Simulation summary

[r2SCAN] Rb4Hf5O12 (P-3m1): effective mass of electrons in the (001) plane = 1.6 m₀, conduction-band effective mass along c = 1.5 m₀
[r2SCAN+rVV10] Bi3 Se1 Y4 (Cmmm, no. 65): modulus of rigidity (G) = 40.2 GPa, modulus of elasticity = 99.9 GPa, Poisson's ratio = 0.24, density ρ = 7.52 g/cm^3, K = 64.9 GPa, elastic anisotropy index Aᵁ = 1.1